monoclinic Ga₄Sc₂O₉ in C2/m
functional: hybrid DFT (HSE06)
minimum direct CB1–CB2 splitting near the CBM (HSE06, up to 5 eV): 1.02 eV